Simulation summary

Si3Ge2Sn (P3m1), (11-20) surface, 4.0 Å film, hydrogen-capped by hybrid DFT (HSE06) -> calculated bandgap 2.76 eV
PtNiGeSi (Pmn21) by DFT (PBEsol) -> formation enthalpy -0.53 eV atom⁻¹
V2NbN3 (P-62m) by DFT (PBE) -> mean density of states in a window of roughly ±0.4 eV centred on EF 0.268 states/eV per atom
Fe3CoPdNi (Amm2), (010) surface, 7.1 Å film by r2SCAN+rVV10 -> work function 4.67 eV
trigonal TiW3Al2C2 (P3m1, no. 156), tantalum replacing tungsten (site 2 of 3), 1 of 12 replaced by DFT (PBEsol) -> energy of substitution -1.09 eV
tetragonal SiS2 (I-42d, no. 122), neutral silicon-on-sulfur antisite defect, 24-atom host supercell, Si-rich regime by DFT (r2SCAN) -> defect formation enthalpy ΔHf 2.72 eV
rhombohedral GeBi2Te4 (R3m, no. 160), sheet, 1 ML by rev-vdW-DF2 (remark: doubtful) -> E_vac − E_CBM 4.42 eV
RhNi4 (Immm) by MACE-MPA-0 (machine-learned potential) -> shear modulus (VRH average) 96.02 GPa, E_Hill 251.0 GPa, Γ-point frequency of the computational cell's topmost phonon branch 234.4 1/cm, Poisson's ratio (Voigt–Reuss–Hill average) 0.307, aggregate compressional wave velocity VP 6.003 km s⁻¹, polycrystalline shear wave velocity 3.167 km s⁻¹
Ag3Ir (Pm-3m) by PET-OMat-S (machine-learned potential) -> mixing energy relative to Ir and Ag in the Fm-3m structure 398.3 meV atom⁻¹
trigonal Zn3SSe2 (P3m1, no. 156), bromine replacing selenium (site 1 of 2), 1 of 8 replaced by DFT (LDA) (remark: doubtful: it includes the strain energy of another functional's geometry) -> energy of substitution 1.31 eV
hexagonal LiIO3, neutral lithium-site vacancy, 30-atom supercell, referenced to the pure elements by SCAN (remark: doubtful: it includes the strain energy of another functional's geometry) -> defect formation enthalpy ΔHf 5.57 eV
trigonal Hf3Zr2S5Te5 (P3m1, no. 156) by DFT (LDA) (remark: doubtful: it includes the strain energy of another functional's geometry) -> formation enthalpy -1.35 eV atom⁻¹
orthorhombic HfGeO4 (Cmmm, no. 65) by DFT (PBEsol) -> unit cell dimension a 6.535 Å, unit-cell parameter b 6.652 Å, c-axis length 3.050 Å
cristobalite-like BPO4, cadmium replacing boron, 1 of 5 replaced by optB88-vdW -> total magnetization of the cell 1 μ_B, maximum site-projected spin moment 0.094 μ_B
orthorhombic MgPb (Pmma, no. 51), (0 0 1)-oriented surface, 16.0 Å thick layer by DFT (PBEsol) -> γ_surf 0.48 J/m2
BaSr2Ti2SnO9 (P3m1), neutral Ti vacancy (site 2 of 2), 30-atom cell by DFT (PBE) -> mean radial displacement of the defect's first coordination shell (positive outward) 0.172 Å, greatest distance moved by any host atom 0.568 Å